We ran r2SCAN with HSE06 band edges on Cl on O's site in NiAs-type BaO (P63/mmc) (in the growth that favours it most) (remark: further charges may be stable) and found that its formation energy with Fermi level at valence band top (charge +1) is -2.11 eV and its formation energy with Fermi level at valence band top (charge 0) is 1.68 eV.
We ran r2SCAN with HSE06 band edges on substitutional manganese on the tantalum site in NaTa3O8 (sodium tantalum oxide) (Ibam, No. 72) (site 8j at 0.24 0.26 0, in the growth that favours it most) and found that its formation energy with Fermi level at valence band top (charge +2) is 0.94 eV and its formation energy with Fermi level at valence band top (charge +1) is 1.51 eV.
We ran r2SCAN with HSE06 band edges on substitutional potassium on the zirconium site in ferroelectric orthorhombic zirconium dioxide (in the growth that favours it most) and found that its formation energy with Fermi level at valence band top (charge +3) is 3.19 eV, its formation energy with Fermi level at valence band top (charge +2) is 4.18 eV, its formation energy with Fermi level at valence band top (charge -1) is 6.78 eV, its formation energy with Fermi level at valence band top (charge -2) is 8.27 eV and its formation energy with Fermi level at valence band top (charge -3) is 9.85 eV.
When a boron self-interstitial in CaB4S7 (Pmn2_1, No. 31) (in the growth that favours it most) is calculated with r2SCAN with HSE06 band edges (remark: further charges may be stable), the formation energy with Fermi level at valence band top (charge +3) is -1.31 eV, the formation energy with Fermi level at valence band top (charge +2) is -0.54 eV, the formation energy with Fermi level at valence band top (charge +1) is 1.28 eV, the formation energy with Fermi level at valence band top (charge 0) is 3.70 eV, the formation energy with Fermi level at valence band top (charge -1) is 5.55 eV and the formation energy with Fermi level at valence band top (charge -2) is 9.10 eV.
We ran r2SCAN with HSE06 band edges on V on U's site in Ba2CaUO6 (C2/m) (in the growth that favours it most) and found that its formation energy with Fermi level at valence band top (charge +2) is -0.20 eV, its formation energy with Fermi level at valence band top (charge +1) is 0.68 eV, its formation energy with Fermi level at valence band top (charge 0) is 2.33 eV and its formation energy with Fermi level at valence band top (charge -1) is 3.55 eV.
We ran r2SCAN with HSE06 band edges on Mn on In's site in AgIn5S8 (F-43m) (site 16e at 0.63 0.63 0.63, in the growth that favours it most) and found that its formation energy with Fermi level at valence band top (charge +1) is -0.33 eV, its formation energy with Fermi level at valence band top (charge 0) is 0.41 eV and its formation energy with Fermi level at valence band top (charge -1) is 1.54 eV.
We ran r2SCAN+rVV10 with HSE06 band edges on substitutional manganese on the indium site in zincblende indium(III) arsenide (F-43m, No. 216) (in the growth that favours it most) and found that its formation energy with Fermi level at valence band top (charge 0) is 1.05 eV and its formation energy with Fermi level at valence band top (charge -1) is 1.21 eV.
We ran r2SCAN with HSE06 band edges on a barium antisite on the strontium site in Ba5SrO6 (barium strontium oxide) (C2/m, No. 12) (in the growth that favours it most) (remark: Its formation energy is below zero at every Fermi level, so either the crystal takes up this defect in bulk, or a competing phase that would limit it isn't listed) and found that its formation energy with Fermi level at valence band top (charge 0) is -0.11 eV.
When substitutional lead on the bismuth site in Ca2BiO6As (Cmc2_1, No. 36) (in the growth that favours it most) is calculated with r2SCAN with HSE06 band edges, the formation energy with Fermi level at valence band top (charge +1) is -0.06 eV.
We ran r2SCAN with HSE06 band edges on substitutional silicon on the aluminum site in 2H-silver aluminum oxide (in equilibrium with the phases into which the crystal would decompose) (remark: further charges may be stable) and found that its formation energy with Fermi level at valence band top (charge +1) is -0.28 eV.
We ran r2SCAN with HSE06 band edges on substitutional manganese on the molybdenum site in orthorhombic aluminum molybdate (site 8d at 0.15 0.1 0.38, in the growth that favours it most) and found that its formation energy with Fermi level at valence band top (charge +1) is 0.65 eV.
When a fluorine vacancy in rhombohedral yttrium oxyfluoride (R-3m, No. 166) (in the growth that favours it most) is calculated with r2SCAN with HSE06 band edges (remark: further charges may be stable), the formation energy with Fermi level at valence band top (charge 0) is 0.60 eV.
When substitutional titanium on the tantalum site in Li8TaNb7O24 (lithium tantalum niobium oxide) (R3, No. 146) (in the growth that favours it most) is calculated with r2SCAN with HSE06 band edges (remark: further charges may be stable), the formation energy with Fermi level at valence band top (charge +3) is -1.94 eV and the formation energy with Fermi level at valence band top (charge +2) is -0.83 eV.
We ran r2SCAN with HSE06 band edges on O on N's site in ZnGaON (Pca21) (in equilibrium with the phases into which the crystal would decompose) and found that its formation energy with Fermi level at valence band top (charge 0) is 0.62 eV.
We ran r2SCAN with HSE06 band edges on substitutional nickel on the hafnium site in tetragonal strontium hafnate (in the growth that favours it most) (remark: further charges may be stable; The perfect crystal gains by a distortion that a defect or a carrier set off in another calculation, so it is probably unstable at 0 K, and these numbers are for the undistorted form) and found that its formation energy with Fermi level at valence band top (charge -3) is 11.12 eV and its formation energy with Fermi level at valence band top (charge -4) is 16.86 eV.
We ran r2SCAN+rVV10 with HSE06 band edges on substitutional manganese on the dysprosium site in TlDySe2 (thallium dysprosium selenide) (R-3m, No. 166) (in the growth that favours it most) (remark: further charges may be stable) and found that its formation energy with Fermi level at valence band top (charge -1) is 0.35 eV.
When Sb on Ge's site in BaGe4O9 (P321) (site 6g at 0.15 0.66 0.59, in the growth that favours it most) is calculated with r2SCAN with HSE06 band edges (remark: The perfect crystal gains by a distortion that a defect or a carrier set off in another calculation, so it is probably unstable at 0 K, and these numbers are for the undistorted form), the formation energy with Fermi level at valence band top (charge +1) is -2.29 eV, the formation energy with Fermi level at valence band top (charge 0) is 1.94 eV and the formation energy with Fermi level at valence band top (charge -1) is 5.30 eV.
When substitutional barium on the rubidium site in Be2RbP3O10 (C2/c, No. 15) (in the growth that favours it most) is calculated with r2SCAN with HSE06 band edges, the formation energy with Fermi level at valence band top (charge +1) is -3.42 eV, the formation energy with Fermi level at valence band top (charge 0) is 3.03 eV and the formation energy with Fermi level at valence band top (charge -1) is 7.62 eV.
We ran r2SCAN with HSE06 band edges on substitutional gadolinium on the strontium site in rocksalt strontia (Fm-3m, No. 225) (in the growth that favours it most) (remark: further charges may be stable) and found that its formation energy with Fermi level at valence band top (charge +1) is -4.00 eV and its formation energy with Fermi level at valence band top (charge 0) is 0.77 eV.
We ran r2SCAN with HSE06 band edges on substitutional vanadium on the aluminum site in aluminum nitride (F-43m, No. 216) (in the growth that favours it most) and found that its formation energy with Fermi level at valence band top (charge +1) is -1.19 eV.
We ran r2SCAN with HSE06 band edges on substitutional lithium on the magnesium site in Sr3MgPtO6 (strontium magnesium platinum oxide) (R-3c, No. 167) (in the growth that favours it most) (remark: further charges may be stable) and found that its formation energy with Fermi level at valence band top (charge 0) is 0.20 eV.
We ran r2SCAN with HSE06 band edges on substitutional hafnium on the zinc site in wurtzite zinc(II) oxide (P6_3mc, No. 186) (in the growth that favours it most) (remark: further charges may be stable) and found that its formation energy with Fermi level at valence band top (charge +2) is -3.26 eV, its formation energy with Fermi level at valence band top (charge +1) is -0.86 eV and its formation energy with Fermi level at valence band top (charge 0) is 1.64 eV.
When substitutional manganese on the calcium site in cuspidine (Ca4Si2O7F2) (site 4e at 0.03 0.08 0.32, in the growth that favours it most) is calculated with r2SCAN with HSE06 band edges, the formation energy with Fermi level at valence band top (charge 0) is 0.37 eV.
When a barium self-interstitial in barium zinc pyrophosphate (P-1, No. 2) (in the growth that favours it most) is calculated with r2SCAN with HSE06 band edges (remark: further charges may be stable), the formation energy with Fermi level at valence band top (charge +2) is -1.22 eV, the formation energy with Fermi level at valence band top (charge +1) is 2.15 eV and the formation energy with Fermi level at valence band top (charge 0) is 6.61 eV.
When substitutional titanium on the niobium site in LaMg2NbN4 (lanthanum magnesium niobium nitride) (Pmn2_1, No. 31) (in the growth that favours it most) is calculated with r2SCAN with HSE06 band edges, the formation energy with Fermi level at valence band top (charge 0) is 1.83 eV and the formation energy with Fermi level at valence band top (charge -1) is 2.70 eV.
When W on Sr's site in Sr3WO6 (P21/c) (site 2a at 0 0 0, in the growth that favours it most) is calculated with r2SCAN with HSE06 band edges (remark: further charges may be stable), the formation energy with Fermi level at valence band top (charge +2) is -4.43 eV.
We ran r2SCAN with HSE06 band edges on substitutional ruthenium on the aluminum site in alpha-aluminum oxide (in the growth that favours it most) (remark: further charges may be stable) and found that its formation energy with Fermi level at valence band top (charge +1) is -1.52 eV and its formation energy with Fermi level at valence band top (charge 0) is 1.55 eV.
When substitutional lead on the bismuth site in monoclinic TaBiBa2O6 (in the growth that favours it most) is calculated with r2SCAN with HSE06 band edges (remark: The perfect crystal gains by a distortion that a defect or a carrier set off in another calculation, so it is probably unstable at 0 K, and these numbers are for the undistorted form), the formation energy with Fermi level at valence band top (charge +1) is -0.88 eV, the formation energy with Fermi level at valence band top (charge 0) is 0.53 eV and the formation energy with Fermi level at valence band top (charge -1) is 1.18 eV.
We ran r2SCAN with HSE06 band edges on a nitrogen vacancy in barium nitride hydride (R-3m, No. 166) (in the growth that favours it most) (remark: further charges may be stable) and found that its formation energy with Fermi level at valence band top (charge +1) is -1.22 eV.
When substitutional iron on the niobium site in ferroelectric LN (R3c, No. 161) (in the growth that favours it most) is calculated with r2SCAN with HSE06 band edges (remark: further charges may be stable), the formation energy with Fermi level at valence band top (charge -3) is 10.86 eV and the formation energy with Fermi level at valence band top (charge -4) is 16.01 eV.
When a barium antisite on the calcium site in Ba2CaB2O6 (C2/m, No. 12) (in the growth that favours it most) is calculated with r2SCAN with HSE06 band edges, the formation energy with Fermi level at valence band top (charge 0) is 0.93 eV, the formation energy with Fermi level at valence band top (charge -1) is 6.43 eV and the formation energy with Fermi level at valence band top (charge -2) is 12.37 eV.
When substitutional vanadium on the titanium site in brookite (titania) (in the growth that favours it most) is calculated with r2SCAN with HSE06 band edges, the formation energy with Fermi level at valence band top (charge 0) is 0.16 eV.